* AgB2AsO6 (C2/c): r2SCAN+rVV10 minimum B–O interatomic distance 1.37 angstrom, minimum As–O interatomic distance 1.65 angstrom, minimum Ag–O interatomic distance 2.25 angstrom